Calculated properties

Mg2CdZnO4 in Cmmm by HSE06 → calculated minimum direct energy gap 2.599 eV
NbCoCu4 in F-43m, +3% biaxial strain in the (001) plane, other dimensions held by r2SCAN (remark: doubtful: the average over energy may be far from the value at the Fermi level itself, and can even change the other way) → near-Fermi-level density of states (DOS, window half-width ≈ 0.2 eV) 0.385 states/eV per atom
Ti2GaC MAX phase in P63/mmc, +1.5% biaxial strain in the (11-20) plane by PBEsol → near-Fermi-level density of states (DOS, window half-width ≈ 0.2 eV) 0.336 states/eV per atom, strain energy E_s 5.269 meV/atom, ⟨σ_∥⟩ (tension positive) 4.939 GPa
ordered ZnSe₀.₂₅S₀.₂₅Te₀.₅ in Aem2 by PBEsol → average volume per atom 24 Å³ per atom
Rb₅AgO₂Te in P4/mmm by PBEsol → average volume per atom 33 Å³ per atom
HfGe7N8O4 in Imm2 by HSE06 → calculated band-gap energy 1.2 eV
strontium tin titanium oxide (SrSn₃Ti₄O₁₂) in Amm2 by MVS (remark: doubtful) → m_e* 1.33 m₀
barium chromium fluoride (BaCrF₆) in Fm-3m, parallel spins by PBEsol → near-Fermi-level density of states (DOS, window half-width ≈ 0.4 eV) 0.521 states/eV per atom, degree of spin polarisation around E_F 100 %, largest atomic spin magnetic moment 1.578 μB
LiAlSiGeO6 in P2, -0.5% biaxial strain in the (010) plane by HSE06 → m_e* 0.51 m₀
Sr₂TaNO₃ in Immm, pressurized to 8 GPa by GLLB-SC (remark: doubtful) → m_e* 0.34 m₀
zirconium niobium manganese germanide (ZrNbMn₂Ge₂) in P4mm, with the lattice vectors of ZrNbV₂Ge₂ by r2SCAN → net magnetic moment μ 0.8 Bohr magnetons per atom
magnesium hafnium nitride (MgHf₃N₄) in Pm-3m by PET-OMat-S (machine-learned potential) → heat of formation -1.7 eV/atom